Calculated properties

As$_{2}$BaNa$_{4}$ (space group R$\bar{3}$m, no. 166); WC; bulk modulus B$_{0}$: 28 GPa
GaZnZr (space group C2/m, no. 12); SevenNet-0 (machine-learned potential); bulk modulus B$_{0}$: 101 GPa
IrPdPt$_{2}$ (space group P4/mmm, no. 123); GGA-PBEsol; bulk modulus B$_{0}$: 282 GPa
Mg$_{4}$S$_{3}$Se$_{2}$Sn (space group Imm2, no. 44); PET-OMAD-S (machine-learned potential); bulk modulus B$_{0}$: 65 GPa
Ta$_{2}$Zr$_{5}$ (space group I4/mmm, no. 139); PET-MAD-S 1.6 (machine-learned potential); bulk modulus B$_{0}$: 85 GPa
ordered Ge$_{0.4}$Sn$_{0.6}$ (space group R3m, no. 160); PET-MAD-S 1.6 (machine-learned potential); bulk modulus B$_{0}$: 47 GPa
CuI$_{2}$Rb$_{3}$ (space group Immm, no. 71); HSE03; bulk modulus B$_{0}$: 9 GPa
Ag$_{3}$NO$_{3}$S (space group R3c, no. 161); GGA-PBEsol; bulk modulus B$_{0}$: 45 GPa